## Ba2TiSnO6 in P4/mmm, #123, +1.2% uniaxial strain along [001]
GGA-PBE results
conduction-band effective mass: 0.39 m₀